compound & symmetry & method & result & observed \\
\hline
CePuMn2As2O2 & P4mm & r2SCAN & energy above hull 0.0 meV/atom; cohesive energy 5.19 eV/atom; density 7.71 g/cm³ & - \\
Rb3Y2ScTe6 & C2/m & r2SCAN+rVV10 & electron density of states mass 1.6 m_e; effective density of conduction states at 300 K 4.9e+19 per cm³; distance to the next conduction band 0.16 eV; hole mass 0.51 m_e; hole density of states mass 1.0 m_e; effective density of valence states at 300 K 2.6e+19 per cm³ & - \\
Hf4Sn2CN & P-3m1 & r2SCAN & interband ε2 (3 eV) 15; interband ε2 (5 eV) 9.9 & - \\
CsLuNiO3 & Cmcm & r2SCAN+U & mean Bader charge (Cs) 0.84 e; mean Bader charge (Lu) 2.16 e; mean Bader charge (Ni) 1.12 e; mean Bader charge (O) -1.37 e & - \\
Sr2CuCrO3S & P4/nmm & r2SCAN & distance to the next valence band of its spin 0.00 eV & - \\
Ti3V4Mo2 & C2/m & r2SCAN & volume 15.1 Å³/atom & - \\
Sc2ZnAl3 & R-3m & r2SCAN & bulk modulus 94 GPa & - \\
YbNiGe & Pnma & r2SCAN & mean interband ε2 from 800 to 2500 nm 33 & - \\
Li2PoS3 & P21/c & r2SCAN & field gradient Vzz (Po) -31.8 ×10²¹ V/m²; field gradient's asymmetry (Po) 0.53 & - \\
Rb2CeSnSe4 & P2/m & r2SCAN+rVV10 & computed band gap 0.25 eV & - \\
MgAuF5 & P-1 & r2SCAN & elastic constant (C11) 139 GPa; elastic constant (C12) 19.5 GPa; elastic constant (C13) 24.7 GPa; elastic constant (C22) 42.5 GPa; elastic constant (C23) 27.7 GPa; elastic constant (C33) 71.4 GPa & - \\
Sc(NO3)3·5H2O & P-1 & r2SCAN+rVV10 shifted to the HSE06 gap & refractive index at 589 nm (at 33° from b) 1.52; refractive index at 589 nm (at 49° from a) 1.59; refractive index at 589 nm (at 49° from c) 1.70 & - \\
Rb2Zn(N3)4 & Pca21 & r2SCAN & bulk over shear modulus 2.09; longitudinal sound speed 3.11 km/s; transverse sound speed 1.68 km/s; mean sound speed 1.88 km/s; Debye temperature 219 K; minimum lattice thermal conductivity 0.55 W/(m K) & - \\
Sc4GeTe2Se & P2/m & r2SCAN & volume 23.1 Å³/atom & - \\
Sc2Fe3Co & P63/mmc & r2SCAN & field gradient Vzz (Co) -5.93 ×10²¹ V/m²; field gradient's asymmetry (Co) 0.00; quadrupole coupling size (Co) 60.2 MHz; highest NQR line (Co) 12.9 MHz & - \\
Ru5CuGa6 & Immm & r2SCAN & permittivity at 633 nm (ε1) 2.2; permittivity at 633 nm (ε2) 18 & - \\
Ta2Sn & I4/mmm & r2SCAN & electrons per atom (filled shells, Ta 5d) 4.1; band centre from the Fermi level (filled shells, Ta 5d) -2.25 eV; electrons per atom (filled shells, Sn 5s) 1.3; band centre from the Fermi level (filled shells, Sn 5s) -8.65 eV; electrons per atom (filled shells, Sn 5p) 2.8; band centre from the Fermi level (filled shells, Sn 5p) -3.85 eV & - \\
Au2GaSn8 & C2/m & r2SCAN & reflectance (450 nm) 74 %; reflectance (550 nm) 78 %; reflectance (633 nm) 81 %; reflectance (650 nm) 81 % & - \\
La2FePtN & P4/mmm & r2SCAN & electrons per atom (filled shells, Pt 5d) 9.0; band centre from the Fermi level (filled shells, Pt 5d) -3.25 eV; electrons per atom (filled shells, N 2p) 4.1; band centre from the Fermi level (filled shells, N 2p) -4.46 eV & - \\
Cm4TiO4Se4 & C2/m & r2SCAN shifted to the HSE06 gap & refractive index at long wavelengths 2.70; electronic permittivity 7.28; refractive index at 589 nm 2.47; birefringence at long wavelengths 0.451; birefringence at 589 nm 0.680; onset of direct absorption at 1 per μm 1.44 eV & - \\
CaFe2O4 & Fd-3m & HSE06 & computed least direct gap 3.43 eV & CaFe2O4 (Pnma): band gap 1.9 eV (p-type) \\
Hf8RhPd3 & P4/mmm & r2SCAN & field gradient Vzz (Rh) -2.65 ×10²¹ V/m²; field gradient's asymmetry (Rh) 0.00 & - \\
SrPdGa3 & Cmcm & r2SCAN & mean Bader charge (Sr) 1.38 e; mean Bader charge (Pd) -0.92 e; mean Bader charge (Ga) -0.15 e & - \\
BaSr2Au6 & P6/mmm & r2SCAN & volume 26.5 Å³/atom & - \\